Simulation summary

With r2SCAN+rVV10 (on a learned potential's structures, which DFT didn't relax again where its forces were small, with any size correction from that potential's own relaxations), we obtain for CsRbH2 in Fm-3m, No. 225 (ion: H, by: vacancy, directions: 3) a migration barrier for H by vacancies in all three directions of 0.22 eV.